formula  space group  functional  remark  result
Sc3Hg4Cd  R-3m  r2SCAN  -  zz component of the Cd electric-field-gradient tensor in its principal axis system 5.99 ×10²¹ V/m²; Cd quadrupolar asymmetry parameter ηQ 0.00
ErMoO4F  P21/c  r2SCAN  -  elastic stiffness C11 160 GPa; elastic stiffness C12 70.2 GPa; elastic stiffness C13 66.2 GPa; elastic stiffness C22 153 GPa; elastic stiffness C23 64.2 GPa; elastic stiffness C33 167 GPa
SrLaGa3O7  Cmm2, #35  r²SCAN shifted to the HSE06 gap  -  photon energy at which the direct absorption coefficient reaches 1 μm⁻¹ 5.10 eV; theoretical E_onset − Eg 0.05 eV; photon energy at which the direct absorption coefficient reaches 10 μm⁻¹ 5.89 eV; direct optical absorption coefficient α at λ = 589 nm 0.00 per μm; limiting efficiency of a 0.5-micrometre-thick solar cell based on the direct absorption spectrum 0.0 %
TlPbCoCl5  C2/c, #15  HSE06  -  theoretical energy gap 4.12 eV
Ba2Ag7Zn2  C2/m, #12  r2SCAN  -  small-sphere absorption in water over the 400–700 nm range 38 μm²/μm³; small-sphere absorption in water over the 700–1350 nm range 4.0 μm²/μm³
double perovskite NaLaMgTeO6  -  r2SCAN  -  ρ_calc 5.61 g/cm^3
LaGaIrO6  P-31c  r2SCAN  -  CBM effective mass 2.50 m_0
SrLaCuSeS2  Cmcm, #63  r²SCAN+rVV10  -  CBM effective mass 0.79 m_0
Tl2CuCdBr6  I4/m, #87  r²SCAN+rVV10  -  magnetization M 0.00 μB per atom
Rb2CoMnS4  Fddd, #70  r²SCAN+rVV10  -  absolute value of the nuclear quadrupole coupling constant of cobalt 49.8 MHz; highest ν_NQR(Co) 10.7 MHz; zz component of the Mn electric-field-gradient tensor in its principal axis system -1.21 ×10²¹ V/m²; Mn quadrupolar asymmetry parameter ηQ 0.39; absolute value of the nuclear quadrupole coupling constant of manganese 9.63 MHz; highest ν_NQR(Mn) 2.81 MHz
Rb3PmSb2Te6  C2/m, #12  r²SCAN+rVV10  -  electron DOS effective mass 0.86 m_0; conduction band effective density of states Nc at 300 K 2e+19 cm^-3; CB1–CB2 separation 0.30 eV; effective mass of a hole (m*h) 0.72 m_0; density-of-states mass md* for holes 3.8 m_0; effective valence band density of states (300 K) 1.8e+20 cm^-3
NSe2  P1  r²SCAN+rVV10  -  mean atoms-in-molecules (AIM) charge on N -0.02 e; mean atoms-in-molecules (AIM) charge on Se 0.01 e
KNiAl2(PO4)3·2H2O  C2/c, #15  HSE06  -  theoretical energy gap 6.05 eV
Cs2V3MoF12  R-3m, #166  r²SCAN+U  -  electronic DOS at the Fermi energy 0.11 per eV per atom
Y2H2BrCl3  P3m1, #156  r²SCAN+rVV10  -  in-plane electron effective mass m*ab 2.2 m_0; electron effective mass along c 2.8 m_0
La2Pd3Zn  Fmmm  r2SCAN  -  L* value 74; a* (CIELAB colour) 2; yellowness (b*) -1; colour coordinate C* (CIELAB) 2
Tl2CuRhBr6  Fm-3m, #225  r²SCAN+rVV10  -  CBM effective mass 0.34 m_0
LaScZnGa  F-43m, #216  r2SCAN  metallic, and in good metals electrons carry most of the heat  Pugh's ratio B/G 1.72; longitudinal acoustic velocity 4.46 km s⁻¹; vt 2.55 km s⁻¹; vm 2.83 km s⁻¹; Debye temperature θD 298 K; glass limit of κ_lat 0.66 W/m·K
Cs3Rb2KI6  C2/m, #12  r²SCAN+rVV10  -  electron DOS effective mass 0.35 m_0; conduction band effective density of states Nc at 300 K 5.1e+18 cm^-3; CB1–CB2 separation 0.47 eV; effective mass of a hole (m*h) 2.8 m_0; density-of-states mass md* for holes 4.7 m_0; effective valence band density of states (300 K) 2.5e+20 cm^-3
Y4AlSe2S  P2/m, #10  r2SCAN  -  Re εr at 633 nm wavelength -0.15; ε2 at 633 nm 9.4
Y3Ni3Ga8  Cm  r2SCAN  -  closest Ni–Ga contact distance 2.31 Å; minimum Ga–Ga interatomic distance 2.58 Å; closest Y–Ga contact distance 2.98 Å; closest Y–Ni contact distance 3.00 Å
ZrMoP  Pnma, #62  r2SCAN  -  imaginary part of the interband dielectric function at 3 eV 20; imaginary part of the interband dielectric function at 5 eV 11
Sn4Bi2P  R-3m, #166  r²SCAN+rVV10  -  imaginary part of the interband dielectric function at 0.5 eV 104; imaginary part of the interband dielectric function at 0.75 eV 116; imaginary part of the interband dielectric function at 1 eV 128; imaginary part of the interband dielectric function at 1.25 eV 94; imaginary part of the interband dielectric function at 1.5 eV 55; imaginary part of the interband dielectric function at 2 eV 25
Sc10Sn4N3  I4/mmm, #139  r2SCAN  -  450 nm reflectance 38 %; 550 nm reflectance 40 %; 633 nm reflectance 43 %; 650 nm reflectance 43 %